According to r²SCAN+rVV10, Co(0001)/MgO(001) (rock salt structure) (remark: this method failed a lab check: a work of adhesion's change between two substrates) has a reversible work per unit area to separate the interface into two free surfaces of 0.97 J m⁻², an interfacial work of adhesion (bounded above by 2γ of the metal) of 0.97 J m⁻² and a wetting angle θ of 128 °.
At the r²SCAN+rVV10 level, tetragonal MgGeAs2 (I-42d, tetragonal) shows a calculated bandgap including spin-orbit coupling of 1.20 eV.
According to r²SCAN+rVV10, Al3Sc(111)/Nb-terminated NbB2(0001) (aluminium diboride structure) (remark: this method failed its lab check) has a reversible work per unit area to separate the interface into two free surfaces of 3.98 J m⁻², an interfacial work of adhesion (bounded above by 2γ of the metal) of 3.00 J m⁻² and a wetting angle θ of 0 °.
According to a dielectric-dependent hybrid + spin-orbit coupling, a SrSnO3/LaScO3 heterostructure, pseudomorphic on LaScO3(001) (remark: this method failed a lab check: barrier for electrons) has a CBO (LaScO3 relative to SrSnO3) of 2.504 eV.
According to r2SCAN, a largely disordered AlY electrode on amorphous ZrO2 (remark: a learned potential made the glass; this method failed its lab check) has an EWF of 3.388 eV.
According to r²SCAN with hybrid band edges, amorphous Al0.5Si0.5O1.07N0.46 deposited on GaN (remark: a learned potential made the glass; this method failed a lab check: barrier for electrons) has an electron barrier height of 2.838 eV.
According to r2SCAN, amorphous Zr0.9Al0.1O1.67N0.19 deposited on GaN (remark: a learned potential made the glass) has an insulator density of 5.091 g/cm3 and an insulator ε_∞ of 4.628.
According to r²SCAN with hybrid band edges, amorphous La0.8Ta0.2O1.7 on Si (remark: a learned potential made the glass; this method failed its lab check) has an electron barrier height of 2.065 eV and a hole barrier height of 2.306 eV.
At the r²SCAN with HSE06 band edges level, a ZrNi2Si2/Ge(100) stack (remark: this method failed its lab check) shows a Schottky barrier height for electrons of 0.56 eV and a Schottky barrier height for holes of 0.09 eV.
According to r2SCAN, Cd3W on amorphous SiO2 (remark: a learned potential made the glass) has an EWF of 3.751 eV, a metal work function after separation from the dielectric of 3.905 eV and an unrelaxed W_sep of 0.175 J m⁻².
According to r²SCAN with hybrid band edges, amorphous Ti0.8Mg0.2O1.54N0.17 on 4H-SiC (remark: a learned potential made the glass) has a hole barrier height of 1.424 eV.
At the HSE06 + spin-orbit coupling level, an Al0.5625Ga0.4375N/In0.3125Al0.625Ga0.0625N heterostructure, pseudomorphic on GaN(0001) shows a CBO (In0.3125Al0.625Ga0.0625N relative to Al0.5625Ga0.4375N) of -0.970 eV, a calculated energy gap of Al0.5625Ga0.4375N of 4.217 eV and a calculated energy gap of In0.3125Al0.625Ga0.0625N of 2.923 eV.
At the r²SCAN with hybrid band edges level, amorphous Zr0.8P0.2O1.28N0.55 on GaN (remark: a learned potential made the glass; this method failed a lab check: barrier for electrons) shows an electron barrier height of 1.102 eV.
According to r²SCAN+rVV10, Rh(001) on KTaO3(110) (cubic perovskite structure) has an interfacial separation of 1.56 Å.
According to r²SCAN+rVV10, K(110)/LaGaO3(120) (orthorhombic perovskite structure) (remark: this method failed its lab check) has a reversible work per unit area to separate the interface into two free surfaces of 0.80 J m⁻², an interfacial work of adhesion (bounded above by 2γ of the metal) of 0.26 J m⁻² and a wetting angle θ of 0 °.
At the HSE06 + spin-orbit coupling level, a Si0.4375Ge0.5625/Si0.59375Ge0.40625 heterostructure, pseudomorphic on Si(001) shows a CBO (Si0.59375Ge0.40625 relative to Si0.4375Ge0.5625) of -0.061 eV, a VBO (Si0.4375Ge0.5625 relative to Si0.59375Ge0.40625) of 0.158 eV, a calculated energy gap of Si0.4375Ge0.5625 of 0.733 eV and a calculated energy gap of Si0.59375Ge0.40625 of 0.831 eV.
According to r²SCAN with HSE06 band edges, a PtGe2/Si(110) stack has a Schottky barrier height for electrons of 0.76 eV and a Schottky barrier height for holes of 0.36 eV.
According to dielectric-dependent PBE0, amorphous CaHfO3 deposited on 4H-SiC (remark: a learned potential made the glass) has a calculated band gap of the dielectric of 5.945 eV.
According to r²SCAN+rVV10, Pnma SrRuO3(010) on top of Pm-3m ZrIr3(100) has a work per unit area to separate the interface into two free surfaces of 4.43 J m⁻², a shortest distance across the interface of 1.96 Å and an interfacial contact potential of 0.07 eV.
According to r²SCAN+rVV10, monolayer ZrS2 on Td-MoTe2 has an unrelaxed work of adhesion of 0.252 J m⁻², an interfacial spacing of 3.323 Å, a work function Φ of the contact of 4.780 eV and a vacuum-level shift ΔE_vac upon sheet adsorption of 0.544 eV.
At the dielectric-dependent PBE0 level, amorphous Zr0.8Dy0.2O1.9 deposited on InGaAs2 (remark: a learned potential made the glass; this method failed its lab check; 4f levels left out) shows a calculated band gap of the dielectric of 5.566 eV.
At the r2SCAN level, a ZrPt3/3C-SiC(110) stack shows an interfacial energy of 1.55 J m⁻².
At the r²SCAN+rVV10 level, Pbcn Mo2C(010) on top of P63/mmc Na3Sb(10-10) shows a shortest distance across the interface of 2.38 Å and a potential step due to the interface dipole of 2.50 eV.
At the r²SCAN+rVV10 with HSE06 band edges level, Pd(001)/ZnGa2O4(001) (spinel structure) shows a Schottky barrier height for electrons of 1.80 eV.
At the r2SCAN level, Zr5Si3 on Si(110), with segregated Pt shows an interfacial energy of 0.21 J m⁻².
According to r²SCAN with HSE06 band edges, a Ta3Lu electrode on amorphous ZrO2 (remark: a learned potential made the glass; doubtful) has a Schottky barrier height for holes of 4.226 eV.
According to r²SCAN+rVV10 with HSE06 band edges, monolayer MoSSe (Se side down) on Ir(110) (remark: this method failed a lab check: a barrier's change between two contacts, against spectra) has a Schottky barrier height for electrons of 0.969 eV and a Schottky barrier height for holes of 0.978 eV.
At the r²SCAN+rVV10 with HSE06 band edges level, monolayer Bi2Se3 on 1T-TaS2 (remark: this method failed a lab check: a barrier's change between two contacts, against spectra) shows a Schottky barrier height for holes of 1.151 eV.
At the r²SCAN+rVV10 with HSE06 band edges level, P63/mmc Pr(0001) on P63/mmc MgMoN2(0001) (remark: this method failed a lab check: a barrier's change between two metals on one substrate; 4f levels left out) shows a Schottky barrier height for electrons of 1.19 eV and a Schottky barrier height for holes of 0.09 eV.
According to r²SCAN+rVV10, In(101) on LiNbO3(11−20) (lithium niobate structure) (remark: this method failed a lab check: a work of adhesion's change between two substrates) has a reversible work per unit area to separate the interface into two free surfaces of 0.48 J m⁻², an interfacial work of adhesion (bounded above by 2γ of the metal) of 0.48 J m⁻² and a wetting angle θ of 94 °.
According to r2SCAN, Sc5Si3 on SiGe(001) has an interfacial energy of 0.60 J m⁻².
According to r²SCAN with HSE06 band edges, a PdSi/Si(100) stack, with Ir segregated at the interface (remark: this method failed its lab check) has a Schottky barrier height for electrons of 0.64 eV and a Schottky barrier height for holes of 0.48 eV.